Computed values

Within hybrid DFT (HSE06), Ge3SbO4F3 (R3, #146) (with the lattice vectors of Ge3PO4F3) is found to have a calculated E_g of 3.53 eV.